- third intermediate in the aqueous oxidation of the Si-B bond of SiH2(OH)-BH3⁻ (a cluster model of boron-doped silicon) by H2SO5, 3 further explicit waters, etchant at 1 mol/L, its parts already together, multistep oxidation; at this point: adduct: ωB97M-V/SMD//B3LYP-D4 Si-B Wiberg bond order (bond to the leaving group) 0.36, intrinsic atomic orbital charge on the central Si 1.23 e, intrinsic atomic orbital charge on the leaving B -0.33 e
- Si dangling bond (backed by three O) with added SH near the interface of SiO2 on Si0.5Ge0.5(001) strained to Si, 3.2 angstroms inside the SiO$_2$ (amorphous) from interface 2: DFT (r2SCAN) (remark: one site in one model; the site was built around H, so may be tight; a lower structure may be missing; its depth differs with its charge; not checked against measurements) passivation reaction energy (negative if exothermic) exchanging atoms with orthorhombic S8 and H2 molecules (Fermi level at mid-gap of Si0.5Ge0.5) -2.62 eV, passivation reaction energy (negative if exothermic) from H2S, releasing 1/2 H2 (Fermi level at mid-gap of Si0.5Ge0.5) -2.34 eV
- zinc blende AlN co-doped with 25% Sr and 25% Sn on the cation sites, zero stress, one Al$_{24}$Sr$_{12}$Sn$_{12}$N$_{48}$ special quasirandom structure (SQS): r2SCAN+rVV10 mean Bader charge of Al 2.47 e, mean Bader charge of Sn 1.92 e, mean Bader charge of Sr 1.43 e, mean Bader charge of N -2.07 e
- amorphous In-Ga-Zn oxide (In:Ga:Zn = 3:1:1), 42 In atoms, defect-free, quenched sample 7: DFT (r2SCAN) (remark: not checked against measurements; a learned potential made the glass) mean initial-state In 1s binding-energy shift (of the 16 bonded to 5 O, relative to the mean of all) 0.09 eV, mean initial-state In 1s binding-energy shift (of the 24 bonded to 6 O, relative to the mean of all) -0.09 eV
- GaN(10$\bar{1}$0) with one NH$_2$ adsorbed at each top-layer Ga site and one H at each top-layer N site, surface N atom (bonded to 2 H and Ga, and to Mo of the adsorbate; 0.1 Å above the adsorbate-free surface's top heavy atom) beside intact adsorbed MoO2Cl2, 1.01 nm⁻² coverage: PBEsol ΔSCF on r2SCAN+rVV10 geometries (remark: its lab check passed, but had no case like this) core-level N 1s binding energy (from the vacuum level of the adsorbate-free surface, calibrated to one measured line) 402.29 eV, core-level N 1s binding-energy shift (relative to the substrate's own line) 1.06 eV
- sapphire (Al$_2$O$_3$), complex formed by a Cl atom occupying an O lattice site and a Ga atom occupying an Al lattice site, most stable geometry for each charge state: hybrid DFT (HSE06) (remark: not checked against measurements) relaxation volume (charge +2, Fermi level at the valence band top) 16.8 Å³, relaxation volume (charge +2, Fermi level at the conduction band bottom) 33.3 Å³
- interstitial Ir atom in hydrogenated amorphous silicon containing 10 at.% hydrogen, cell average, taking the minimum-energy configuration from each cell: r2SCAN+rVV10 on r2SCAN geometries (remark: not checked against measurements; a learned potential made the glass; an electronic state is unsure) transition level above valence band (+1/0) 0.33 eV, transition level above valence band (0/-1) 0.67 eV
- a regular Al-O bond near the interface of SiO2 on the polar faces of Al0.25Ga0.75N, 0.1 Å into the amorphous SiO2 from interface 1, the metal face, (0001), of Al0.25Ga0.75N against SiO2, total charge 0, reaction: Al-O + H2 → Al-H + H-O: DFT (r2SCAN) (remark: one path at one site in one model; the reactants have a lower arrangement; only H's modes are counted; not checked against measurements) zero-point correction to the forward barrier (with hydrogen) -0.031 eV, zero-point correction to the forward barrier (with deuterium) -0.022 eV, zero-point correction to the reverse barrier (with hydrogen) -0.085 eV, zero-point correction to the reverse barrier (with deuterium) -0.060 eV, zero-point correction to the reaction energy (with hydrogen) 0.055 eV, zero-point correction to the reaction energy (with deuterium) 0.039 eV
- B$_2$H$_6$ adsorbed on a bare Cu$_2$O(111) slab, adsorbed as the whole molecule, 0.81 per square nanometre: ωB97M-V//r2SCAN+rVV10 (remark: not checked against measurements; at best metastable, as a reacted form is lower in r2SCAN+rVV10) adsorption energy (negative if bound) -0.85 eV
- bare Cu(111), C atom (bonded to 3 H and C; 3.5 Å above the adsorbate-free surface's top heavy atom; one of 3 alike) of intact adsorbed Si(OEt)4, coverage 0.67 per nm²: RPBE ΔSCF on r2SCAN+rVV10 geometries (remark: its lab check passed, but had no case like this) core-level C 1s binding energy (from the Fermi level, calibrated to one measured line) 285.18 eV
- single Sc atom on freestanding 1T-PtSe$_2$ monolayer with two Se vacancies at nearest sites on opposite faces: r2SCAN+rVV10 (remark: not checked against measurements; may not be converged; leaving the opening costs more; a lower state that displaces an atom of the sheet isn't counted) barrier to pass through the sheet from its deepest site 0.53 eV
- InAlP$_2$ (space group P-4m2) with 12.5% of the In atoms replaced by C (1.4×10²¹ cm⁻³), ordered (non-random) alloy, ordered array of neutral dopants, undoped-host r2SCAN cell, site point group Cs, SOC off: DFT (r2SCAN) (remark: not checked against measurements; another form is close in energy, and other methods may prefer it) shift on doping of the lowest level into which the conduction band edge splits (minority spin) -0.734 eV, spectral weight of the lowest level into which the conduction band edge splits (minority spin) 15 %, shift on doping of the second-lowest level into which the conduction band edge splits (minority spin) 0.039 eV, spectral weight of the second-lowest level into which the conduction band edge splits (minority spin) 44 %, shift on doping of the third-lowest level into which the conduction band edge splits (minority spin) 0.304 eV, spectral weight of the third-lowest level into which the conduction band edge splits (minority spin) 8 %
- amorphous In-Ga-Zn-O (In:Ga:Zn = 4:1:1), O atom (neighbours Ga at 1.83 Å (which has 4 O), In at 2.06 Å (5 O), In at 2.11 Å (5 O); 2.66 Å from the defect) at an O vacancy (charge +2; the missing O was bonded to 2 In and 1 Ga; nearest metals In at 2.3 Å, Ga at 2.6 Å, In at 2.8 Å, Zn at 3.0 Å and In at 3.8 Å): LAK with a full core hole on r2SCAN geometries (remark: such values missed their lab check; a learned potential made the glass) shift of the onset of the O K-edge absorption (relative to the same atom without the defect) -0.22 eV, shift of the centroid of the O K-edge absorption (relative to the same atom without the defect) -0.20 eV
- beta-Ga$_2$O$_3$, complex formed by a Be atom occupying a Ga lattice site and a Mg atom occupying a Ga lattice site, most stable geometry for each charge state: hybrid DFT (HSE06) (remark: the supercell may bias an open shell's anisotropy; not checked against measurements) lowest principal value of the elastic dipole (positive if it expands the crystal) (charge -1, Fermi level at the valence band top) -7.6 eV, middle principal value of the elastic dipole (positive if it expands the crystal) (charge -1, Fermi level at the valence band top) -3.6 eV, highest principal value of the elastic dipole (positive if it expands the crystal) (charge -1, Fermi level at the valence band top) -0.7 eV
- reaction Sc(Me-amd)Cp2* → Sc(CH3NC(CH3)NCH2)Cp2* + H* on Al/Sc-terminated Al3Sc(111) precovered with 2.0 (Cp) per nm², 2.03 nm² cell, Me-amd: N,N'-dimethylacetamidinate: optB88-vdW//rev-vdW-DF2 (remark: the same calculation in rev-vdW-DF2 missed its lab check on clean surfaces' barriers; any barrier to entering the layer is left out) energy of the transition state relative to the gas-phase reactant -0.17 eV
- Ir atom dissolved interstitially in amorphous La$_2$Si$_2$O$_7$, net charge 0, mean of the cells: PBEsol on r2SCAN geometries (remark: not checked against measurements; a learned potential made the glass) barrier to migrate 10 Å from its lowest site 2.40 eV